{"compound": "SnSe2", "space_group": "Fd-3m", "system": "(001) surface, 11.1 Å film", "method": "revPBE", "electron affinity χ [eV]": 5.3, "experimental value": "SnSe2 (P-3m1): electron affinity = 5.18 eV (n-type)"}